Computed values

With HSE06, we obtain for Be incorporated on the C sublattice (BeC) in 4H-silicon carbide [P6₃mc] (4H polytype, charge +1, spin 3/2, on the quasi-cubic site of C, about C3v symmetry, nucleus: Si with 3 C at 1.87 Å and 1 Be at 2.10 Å, 2.1 Å from the atom with the most spin, mean of 3 alike) (remark: this charge is never the stable one; the isotropic part lacks core polarization) an isotropic ²⁹Si hyperfine coupling a of -30.3 MHz and an axial ²⁹Si hyperfine coupling b (A∥ = a + 2b) of -12.5 MHz. With ωB97M-V/SMD//B3LYP-D4, we obtain for the third transition state in the aqueous cleavage of the Si-O bond of SiF3-OTi(OH)3 (a cluster model of a silicate of Ti) by water (3 further explicit waters, in pure water, associative path; at this point: Si-O breaks) (remark: the vibrations don't confirm a saddle) a Si-O Wiberg bond order (bond to the leaving group) of 0.11, an intrinsic atomic orbital charge on the central Si of 2.09 e and an intrinsic atomic orbital charge on the leaving O of -0.77 e.